compound  system  functional  remark  nuclear quadrupole coupling constant C_Q of ¹⁷O [MHz]
amorphous InGaZnO₄ (a-InGaZnO₄)  O atom (bonded to 2 In and 2 Zn; 3.56 Å from the defect) at an O vacancy holding two H (charge +2; as one H on metal and a hydroxyl; the missing O was bonded to 3 In and 1 Zn; nearest metals Zn at 1.7 Å, In at 2.2 Å, In at 2.3 Å, In at 2.5 Å and Zn at 3.0 Å)  HSE06 on r2SCAN geometries  such values missed their lab check; a learned potential made the glass  -2.63